Calculations on trigonal Ga2Al2AsP3 [No. 156] with r2SCAN+SOC yield a formation energy from the elements of -0.61 eV atom⁻¹.

With PBEsol, we obtain for GdNiAs [P63/mmc] a bulk elastic modulus of 115 GPa.

Calculations on triclinic Sr6Al4As5P3 [No. 1] with r2SCAN+D3(BJ)-ATM yield a mean electronic dielectric constant ε∞ of 7.706 and a long-wavelength index of refraction (isotropic average) of 2.776.

With HSE06, we obtain for monoclinic Ta4Ni5Ir3 [No. 12] a DOS within ~0.4 eV of EF of 0.573 states/eV per atom and an energy of mixing ΔE_mix (reference states: TaIr2 and TaNi2, both in space group Cmmm) of 10.91 meV per atom.

With r²SCAN, we obtain for monoclinic BaCdH2O2At2 [No. 8] an electron effective mass of 0.32 m_0.

Calculations on AgH4MoNO4 [I-4] with vdW-DF-C09 yield a formation energy from the elements of -1.07 eV atom⁻¹.

As measured, NaBr (cubic, Fm-3m) has a density of 3.2 g/cm³ (298 K). Calculations on tetragonal sodium bromide [No. 136] with PBEsol yield a ρ_calc of 2.351 g cm⁻³, an avg. NN distance rNN of 2.815 angstrom, a unit-cell parameter a of 7.796 angstrom, a unit-cell edge length c of 4.783 angstrom and an avg. NN distance at the Na site (4 neighbors) of 2.832 angstrom.

With MACE-MPA-0 (machine-learned potential), we obtain for cubic Ta3Pt [No. 223] a bulk elastic modulus of 305 GPa.

With r²SCAN, we obtain for rhombohedral K3CuC4N4 [No. 161] a formation energy from the elements of -0.37 eV atom⁻¹.

With SCAN, we obtain for cubic Mn2OsSn [No. 216] (constrained to the Mn2FeSn lattice) a net magnetization of 1.94 μB per atom.

Calculations on trigonal Al2GaN3 [No. 164] with PET-OMAD-S (machine-learned potential) yield a polycrystalline shear modulus in the Voigt-Reuss-Hill approximation of 177.5 GPa, a VRH-averaged elastic modulus E of 435.5 GPa, a C11 of 554.3 GPa, a C12 of 139.7 GPa, a C13 of 96.00 GPa and a C33 of 617.5 GPa.

With HSE06, we obtain for monoclinic TiY3N4 [No. 6] a volume per atom of 15.6 Å³/atom.

With r2SCAN+D3(BJ)-ATM, we obtain for Ta2Mo3N5 [P-6m2] a volume per atom of 10.3 Å³/atom.

With PBEsol+DMFT, we obtain for Be5Ti [P6/mmm] a maximum long-time d-shell magnetic moment in the paramagnetic phase of 0.213 Bohr magnetons, a highest instantaneous on-site magnetic moment of the d electrons of 1.745 Bohr magnetons and an effective mass enhancement of 1.199.

With LDA, we obtain for MoIr2Al [P4/mmm] (on the lattice of MoNi2Al) (remark: without LO-TO splitting) a highest-frequency Γ mode without LO–TO splitting of 496 cm-1.

With optPBE-vdW, we obtain for rhombohedral Ge3Si5 [No. 160] (-1.6% uniaxial strain parallel to [0001]) a volume per atom of 21.5 Å³/atom.